{"compound": "WMoS4", "space_group": "P-6m2", "system": "P-6m2 order with 0% unlike pairs", "method": "rev-vdW-DF2", "cell volume per atom [Å³/atom]": 18}
{"compound": "MgSe2Te2Zn3", "space_group": "Cmmm", "method": "DFT (PBEsol)", "cell volume per atom [Å³/atom]": 21}
{"compound": "CuGaTeS", "space_group": "Cc", "method": "HSE06 hybrid DFT", "cell volume per atom [Å³/atom]": 23}
{"compound": "AlHf3N", "space_group": "Cmcm", "method": "HISS", "cell volume per atom [Å³/atom]": 17}
{"compound": "Bi2Mn6Ni", "space_group": "P-62m", "method": "r2SCAN meta-GGA", "cell volume per atom [Å³/atom]": 19}
{"compound": "Mo15Ta", "space_group": "Pm-3m", "system": "+0.5% biaxial strain parallel to (001)", "method": "HSE12", "cell volume per atom [Å³/atom]": 16}
{"compound": "Mo2NiRuSi2", "space_group": "F-43m", "method": "MACE-MPA-0 (machine-learned potential)", "cell volume per atom [Å³/atom]": 16}
{"compound": "PdRb2SSe", "space_group": "Cm", "method": "PET-MAD-S 1.6 (machine-learned potential)", "cell volume per atom [Å³/atom]": 28}
{"compound": "Mo2Nb3W2", "space_group": "R-3m", "method": "r2SCAN meta-GGA", "cell volume per atom [Å³/atom]": 17}
{"compound": "S6Sn5Te4", "space_group": "P3m1", "system": "+1.6% biaxial strain parallel to (0001)", "method": "rev-vdW-DF2", "cell volume per atom [Å³/atom]": 27}
{"compound": "Ag2Br2Cl2Mg", "space_group": "Cmmm", "method": "DFT-LDA", "cell volume per atom [Å³/atom]": 22}
{"compound": "GeHf2Pt", "space_group": "P2_1/m", "system": "+0.5% biaxial strain parallel to (001)", "method": "HSE06 hybrid DFT", "cell volume per atom [Å³/atom]": 19}